1. otherwise clean InP(001)-2×4 with mixed dimers, reaction Cl* + H* → HCl(g) (recombinative desorption) at the two atoms of one dimer (In-Cl and P-H), 2.77 nm² cell: RPBE//r²SCAN+rVV10 (remark: not checked against measurements) ΔE to the non-interacting products (reaction energy) 1.20 eV
2. amorphous Al2O3 with 7.2×10¹⁴ OH/cm², reaction O-H* + AlMe2(OiPr) → O-AlMe2* + iPrOH (AlMe2(OiPr) = isopropoxodimethylaluminium) at a full inhibitor layer of aniline (bound by aniline + OH* → C6H6N* + H2O; 4.5 per nm²), surface cell area 1.11 nm², p = 10 Pa: transition-state theory on HSE06-D3(BJ)//r²SCAN+rVV10 (remark: not checked against measurements; a higher saddle may lie on the way; one patch of a glass that a learned potential made; the slab has a lower form; with estimated vibrations) log10(k/s⁻¹) from the adsorbed state at 250 °C -16.8
3. gas-phase reaction Lu(NEt2)3 → LuH(NEt2)2 + EtN=CHMe: r²SCAN-D4//PBE0-D3(BJ) (remark: not checked against measurements) reaction enthalpy at 298 K 181.2 kJ mol⁻¹
4. rutile TiO2 with 1 Mg for Ti and 1 O vacancy in 8 formula units, lowest arrangement found, (101) film clamped to the lattice of RuO2, space group P1: r²SCAN+rVV10 (remark: not checked against measurements; for one orientation of the dopants) effective number of neighbours coordinating titanium 5.5, maximum Ti displacement from the ideal position 0.39 Å, maximum O displacement from the ideal position 0.19 Å